| formula | symmetry | functional | volume [Å³ per atom] |
|---|---|---|---|
| Sc₁₄ThN₁₅ (scandium thorium nitride) | I4/m | r²SCAN | 11.9 |
| Hf₄Sm₃RbSb₂Te₂O₂₄ | P3̄ | r²SCAN | 14.6 |
| NaHf₃N₄ (sodium hafnium nitride) | R3̄m | r²SCAN | 12.3 |
| LiMoO3 | P-1 | r2SCAN+rVV10 | 10.4 |